Formula; Space group; Case; Method; Remark; Result
(001) N4ScZr4 surface; I4/m, no. 87; 6.8 Å film; HSE06 hybrid DFT; -; work function Φ 2.3 eV
YbHg; Pm-3m; (110) surface, 15.6 Å film; optB86b-vdW; doubtful: it includes the strain energy of another functional's geometry; γ_surf 0.9 J/m2
(010) Si4Ta3Zr2 surface; P21/c, no. 14; 3.4 Å film; vdW-DF3-opt1; doubtful: it includes the strain energy of another functional's geometry; γ_surf 2.7 J/m2
Zr2Al; Cmcm; -; MACE-MPA-0 (machine-learned potential); -; "Hill shear modulus 53.51 GPa; isotropic Young's modulus in the Voigt–Reuss–Hill (VRH) scheme 137.3 GPa; C11 169.8 GPa; C12 82.69 GPa; C13 55.84 GPa; C33 224.3 GPa"